- NaMn(SO4)2 (space group C2/m): r2SCAN+U largest spin moment within a sphere 3.34 μB
- cubic rubidium sodium chromium fluoride Rb<sub>2</sub>NaCrF<sub>6</sub> (space group Fm-3m, #225): r2SCAN+U electron effective mass 3.60 electron masses
- monoclinic Sc<sub>4</sub>GeAs<sub>2</sub>P (space group P2/m, #10): r2SCAN meta-GGA plasma frequency 3.24 eV, rms Fermi velocity 5.57 ×10⁵ m/s, resistivity times mean free path 27.7 ×10⁻¹⁶ Ω m², lowest plasma frequency 2.91 eV, highest plasma frequency 3.67 eV, resistivity times mean free path along best axis 20.3 ×10⁻¹⁶ Ω m²
- Rh2GeSb (space group P21/m): r2SCAN meta-GGA absorption of a small sphere in water (400 to 700 nm) 12 μm²/μm³, absorption of a small sphere in water (700 to 1350 nm) 3.5 μm²/μm³
- ScTi2Ir3 (space group P4/mmm): r2SCAN meta-GGA colour CIELAB (L*) 79, colour CIELAB (a*) 1, colour CIELAB (b*) 3, colour CIELAB (C*) 3
- monoclinic intermetallic Nb<sub>3</sub>Mn<sub>8</sub>Zn (space group Cm, #8): r2SCAN meta-GGA elastic constant (C46) 1.7 GPa
- orthorhombic lithium praseodymium germanide Li<sub>2</sub>Pr<sub>2</sub>Ge<sub>3</sub> (space group Cmcm, #63): r2SCAN meta-GGA absorption of a small sphere in water (400 to 700 nm) 12 μm²/μm³, absorption of a small sphere in water (700 to 1350 nm) 5.4 μm²/μm³
- triclinic lead platinum oxide PbPt<sub>2</sub>O<sub>4</sub> (space group P-1, #2): r2SCAN meta-GGA states at Fermi level with spin-orbit coupling 0.33 per eV per atom
- triclinic Ge<sub>2</sub>As<sub>2</sub>O<sub>7</sub> (space group P-1, #2): r2SCAN meta-GGA volume 15.9 Å³ per atom
- tetragonal intermetallic SrMg<sub>2</sub>Ag<sub>2</sub> (space group I4/mmm, #139): r2SCAN meta-GGA shear modulus 15.2 GPa, Young's modulus 40.7 GPa, Poisson ratio 0.34, density 4.70 g/cm³, hydrostatic bulk modulus 43.0 GPa, universal anisotropy index 0.53
- orthorhombic rubidium copper tantalum sulfide Rb<sub>2</sub>CuTaS<sub>4</sub> (space group Fddd, #70): HSE06 hybrid DFT computed least direct gap 3.59 eV, computed band gap with spin-orbit coupling 3.40 eV, computed least direct gap with spin-orbit coupling 3.58 eV
- Fr5PaO5 (space group C2/m): r2SCAN+rVV10 shifted to the HSE06 gap refractive index at long wavelengths 1.95, electronic permittivity 3.81, refractive index at 589 nm 2.01, birefringence at long wavelengths 0.105, birefringence at 589 nm 0.137, onset of direct absorption at 1 per μm 2.94 eV
- LiZnInF6 (space group P42nm): r2SCAN meta-GGA electron density of states mass 0.55 m_e, effective density of conduction states at 300 K 1e+19 per cm³, distance to the next conduction band 1.42 eV, hole mass 3.6 m_e, hole density of states mass 22 m_e, effective density of valence states at 300 K 2.6e+21 per cm³
- orthorhombic intermetallic Gd<sub>2</sub>Ir<sub>2</sub>Be (space group Immm, #71): r2SCAN meta-GGA states at the Fermi level 0.44 per eV per atom
- rhombohedral intermetallic La<sub>2</sub>IrZn<sub>16</sub> (space group R3m, #160): r2SCAN meta-GGA absorption of a small sphere in water (400 to 700 nm) 15 μm²/μm³, absorption of a small sphere in water (700 to 1350 nm) 4.0 μm²/μm³
- orthorhombic AlPS<sub>4</sub> (space group P222, #16): GW (G0W0 from r2SCAN) computed band gap 4.77 eV